DFT-r2SCAN gives In$_{6}$LaSr$_{5}$ (Cmmm, No. 65) a volume of 33.0 Å³/atom.
DFT-r2SCAN predicts that Al$_{2}$Ag (P4/nmm, No. 129) has a colour CIELAB (L*) of 94, a colour CIELAB (a*) of -1, a colour CIELAB (b*) of -2 and a colour CIELAB (C*) of 3.
DFT-r2SCAN predicts that RhBaRbF$_{6}$ (F$\bar{4}$3m, No. 216) has a volume of 15.6 Å³/atom.
r²SCAN+rVV10 predicts that PdMgBa (Cmcm, No. 63) has a mean Bader basin volume (Ba) of 38.0 Å³, a mean Bader basin volume (Mg) of 7.6 Å³ and a mean Bader basin volume (Pd) of 46.5 Å³.
r²SCAN+rVV10 gives Sn$_{5}$MgBr$_{12}$ (C2/m, No. 12) a mean Bader basin volume (Mg) of 6.1 Å³, a mean Bader basin volume (Sn) of 23.5 Å³ and a mean Bader basin volume (Br) of 38.1 Å³.
DFT-r2SCAN predicts that Au$_{3}$RhSr$_{6}$ (P2$_{1}$/c, No. 14) has a plasma frequency of 1.56 eV, a rms Fermi velocity of 2.62 ×10⁵ m/s, a resistivity times mean free path of 56.8 ×10⁻¹⁶ Ω m², a lowest plasma frequency of 1.33 eV, a highest plasma frequency of 1.83 eV and a resistivity times mean free path along best axis of 44.0 ×10⁻¹⁶ Ω m².
DFT-r2SCAN gives InZn$_{8}$Ca$_{3}$ (R3m, No. 160) an electrons per atom (filled shells, Zn 3d) of 10, a band centre from the Fermi level (filled shells, Zn 3d) of -7.55 eV, an electrons per atom (filled shells, In 5s) of 1.7, a band centre from the Fermi level (filled shells, In 5s) of -5.51 eV, an electrons per atom (filled shells, In 5p) of 3.3 and a band centre from the Fermi level (filled shells, In 5p) of -2.91 eV.
DFT-r2SCAN gives In$_{2}$ZnBiO$_{6}$ (R3, No. 146) a distance to the next valence band of its spin of 1.47 eV.
DFT-r2SCAN predicts that InPtCoZr (F$\bar{4}$3m, No. 216) has a unscreened plasma energy of free electrons of 2.83 eV, a lowest plasmon of 13.90 eV, a sunlight absorbed by an opaque piece of 52 %, a daylight through a 10 nm film of 22 % and a mean interband ε2 from 800 to 2500 nm of 16.
r²SCAN+rVV10 predicts that K2YBiTe4 (P2/m) has a volume of 35.7 Å³/atom.
DFT-r2SCAN gives K$_{6}$OCl$_{4}$ (R$\bar{3}$c, No. 167) a r2SCAN gap without the coupling of 2.40 eV.
DFT-HSE06 predicts that CrCoCu$_{2}$O$_{4}$ (P$\bar{3}$m1, No. 164) has a sizes of the largest moments within atomic spheres (Cr) of 2.43 μB.
DFT-r2SCAN predicts that Sn$_{2}$Pd$_{4}$Ba$_{3}$ (C2/m, No. 12) has a plasma frequency of 3.28 eV, a rms Fermi velocity of 4.30 ×10⁵ m/s, a resistivity times mean free path of 21.9 ×10⁻¹⁶ Ω m², a lowest plasma frequency of 1.22 eV, a highest plasma frequency of 4.41 eV and a resistivity times mean free path along best axis of 13.5 ×10⁻¹⁶ Ω m².
DFT-r2SCAN predicts that Zn$_{4}$MgSr$_{2}$Ge$_{3}$ (P$\bar{4}$m2, No. 115) has an elastic constant (C11) of 113 GPa, an elastic constant (C12) of 30.1 GPa, an elastic constant (C13) of 33.8 GPa, an elastic constant (C33) of 114 GPa, an elastic constant (C44) of 43.8 GPa and an elastic constant (C66) of 39.1 GPa.
DFT-r2SCAN gives PbTlCa$_{4}$N$_{2}$ (Amm2, No. 38) a reflectance (450 nm) of 39 %, a reflectance (550 nm) of 48 %, a reflectance (633 nm) of 53 % and a reflectance (650 nm) of 54 %.
DFT-r2SCAN gives InPd$_{2}$La (Pmma, No. 51) a states at the Fermi level per eV per atom of its element (La 5d) of 0.55, a states at the Fermi level per eV per atom of its element (La 4f) of 0.063, a states at the Fermi level per eV per atom of its element (Pd 4d) of 0.12, a states at the Fermi level per eV per atom of its element (In 5s) of 0.048 and a states at the Fermi level per eV per atom of its element (In 5p) of 0.34.
DFT-r2SCAN gives Cr$_{8}$InCu$_{3}$S$_{16}$ (R3m, No. 160) a resistivity times mean free path along worst axis of 134 ×10⁻¹⁶ Ω m² and a spin polarisation of current of 96 %.
r²SCAN+rVV10 gives C$_{16}$H$_{24}$Cl$_{4}$N$_{2}$Pd (C2, No. 5) an electrons per atom (filled shells, N 2p) of 3.9, a band centre from the valence band top (filled shells, N 2p) of -7.95 eV, an electrons per atom (filled shells, H 1s) of 0.6, a band centre from the valence band top (filled shells, H 1s) of -6.05 eV, an electrons per atom (filled shells, Pd 4d) of 8.8 and a band centre from the valence band top (filled shells, Pd 4d) of -1.41 eV.
r²SCAN+rVV10 gives C$_{14}$H$_{15}$N$_{5}$O$_{4}$ (P$\bar{1}$, No. 2) a hole mass (along a) of 1.2 m_e.
r²SCAN+rVV10 predicts that GePSe (Pnna, No. 52) has an energy of formation of -0.17 eV/atom.
DFT-r2SCAN predicts that Al$_{2}$BaGeO$_{6}$ (C2/c, No. 15) has an electrons per atom (filled shells, Ge 4p) of 1.0, a band centre from the valence band top (filled shells, Ge 4p) of -3.80 eV, an electrons per atom (filled shells, O 2p) of 5.2 and a band centre from the valence band top (filled shells, O 2p) of -1.91 eV.
DFT-r2SCAN predicts that Zn$_{4}$Cu$_{3}$Fe (P4/mmm, No. 123) has a states at the Fermi level of 0.32 per eV per atom.
DFT-r2SCAN gives WO3 (P21/c) an electron density of states mass of 1.4 m_e, an effective density of conduction states at 300 K of 4e+19 per cm³, a distance to the next conduction band of 0.47 eV, a hole mass of 1.7 m_e, a hole density of states mass of 4.3 m_e and an effective density of valence states at 300 K of 2.2e+20 per cm³.
DFT-HSE06 gives CsBe$_{2}$HP$_{2}$O$_{8}$ (P$\bar{1}$, No. 2) a theoretical least direct gap of 7.56 eV and a theoretical band gap with spin-orbit coupling of 7.56 eV.
r²SCAN+rVV10 predicts that AlZn$_{2}$NaSe$_{4}$ (I$\bar{4}$2m, No. 121) has an energy of formation of -0.96 eV/atom.
r²SCAN+U gives Magnéli phase Ti$_{6}$O$_{11}$ a mean Bader basin volume (Ti) of 7.3 Å³ and a mean Bader basin volume (O) of 12.5 Å³.
DFT-r2SCAN gives Ca2CuP (Amm2) a mean Bader charge (Ca) of 1.35 e, a mean Bader charge (Cu) of -0.99 e and a mean Bader charge (P) of -1.71 e.
DFT-r2SCAN predicts that TaHf$_{2}$Ca$_{3}$N$_{6}$ (C2/m, No. 12) has a theoretical band gap of 0.00 eV.
DFT-r2SCAN predicts that Ir$_{4}$La$_{2}$GeAs$_{3}$ (P$\bar{4}$m2, No. 115) has a states at Fermi level with spin-orbit coupling of 0.52 per eV per atom.
DFT-r2SCAN predicts that Mn2FeRh (I-4m2) has a volume of 13.5 Å³/atom.
DFT-r2SCAN gives Pt$_{12}$Co$_{6}$Fe (R$\bar{3}$, No. 148) a theoretical band gap of 0.00 eV.
r²SCAN + SOC predicts that K2BaPb3O8 (R3m) has a valence spin splitting of 5 meV and a conduction spin splitting of 0.00 meV.